Calculated properties

When Ho<sub>2</sub>CP<sub>2</sub>O<sub>2</sub> (space group C2/m, #12) is calculated with DFT (r2SCAN), the magnetic moment is 1.14 Bohr magnetons per atom.
When Ba<sub>2</sub>LaRhO<sub>6</sub> (space group Fm-3m, #225) is calculated with r²SCAN+D3(BJ), the magnetic moment is 0.20 Bohr magnetons per atom.
When a (100) thin film of ZrTiAg (approx. thickness 9 Å, Hg instead of the outermost Ag) is calculated with DFT (r2SCAN), the magnetic moment is 0.22 Bohr magnetons per atom.
When a (10-11) thin film of CoNi<sub>2</sub>Al<sub>2</sub> (thickness t ≈ 9 Å (ordered-cell indices), Cu substitution at the outermost Al sites) is calculated with DFT (PBEsol), the magnetic moment is 0.16 Bohr magnetons per atom.
When the (100) surface of CaFeO2Cl (space group C2/m) (18.7 Å film) is calculated with HSE03 (remark: not the ground state), the magnetic moment is 0.90 Bohr magnetons per atom.
We ran DFT (r2SCAN) on a (11-20)-oriented surface of V<sub>2</sub>CoNi<sub>2</sub>Si<sub>4</sub> (space group P3m1, #156) (thickness t = 5.6 Å) (remark: doubtful) and found that its magnetic moment is 0.13 Bohr magnetons per atom.
When the (11-20) surface of CoCu3 (space group P-6m2) (3.7 Å film) is calculated with DFT (PBEsol), the magnetic moment is 0.44 Bohr magnetons per atom.
We ran hybrid DFT (HSE06) on a (001) thin film of Rh<sub>2</sub>Ni<sub>3</sub> (film thickness ~13 Å, {110}-oriented with respect to the parent cubic axes, Cu in place of the outermost Ni) and found that its magnetic moment is 0.79 Bohr magnetons per atom.
When Mn<sub>4</sub>Al<sub>3</sub>Zn (space group I4/mmm, #139) is calculated with DFT (PBEsol), the magnetic moment is 1.20 Bohr magnetons per atom.
When ErAu<sub>4</sub> (space group I4/m, #87) is calculated with DFT-LDA, the magnetic moment is 0.50 Bohr magnetons per atom.
We ran HISS on a (11-20)-oriented surface of MgSnCoF<sub>6</sub> (space group P312, #149) (thickness t = 10.6 Å) and found that its magnetic moment is 0.33 Bohr magnetons per atom.
We ran DFT (r2SCAN) on the (100) surface of BaSr2RhO5 (space group Immm) (7.6 Å film) and found that its magnetic moment is 0.11 Bohr magnetons per atom.